Task: estimate the MS-B86bl result for Mg₄In₂AsPN₈ in No. 6.
Answer: average volume per atom 13 Å³/atom

Task: estimate the PBEsol result for the (110) surface of Tl2Pb2Se3 in C2/m (8.2 Å film).
Answer: surface energy σ 0.3 J/m²

Q: What does r2SCAN give for substitutional Pb on the Sn site in Sc₂Pd₂Sn in No. 127 (1 out of 6)?
A: The electronic density of states near the Fermi level (within about 0.4 eV) is 0.544 states/eV per atom.

Task: estimate the rev-vdW-DF2 result for TaSiC₂ in No. 115.
Answer: electronic density of states near the Fermi level (within about 0.4 eV) 0.275 states/eV per atom